Calculated properties

Within GW (G₀W₀@r2SCAN), As substituting for O (site 4 of 4) in BaH2I2O7 (space group C2/c) (1 in 14) (remark: doubtful) is found to have a theoretical max. energy gap near EF of 2.010 eV. the Zr2Pt2Ga (100) surface (space group C2/c) (d_slab = 4.4 Å) was studied in r²SCAN, where its density of electronic states g(E) within roughly 0.2 eV on either side of the Fermi level equals 0.670 states/eV per atom. Within HSE, the (100) surface of FrAsSe3 (space group P21) (19.8 Å film) is found to have a theoretical direct band gap of 1.492 eV. Sc3MnCu2Pb3 (space group Amm2) was studied in PET-OMat-S (machine-learned potential), where its E_form equals -0.16 eV/atom.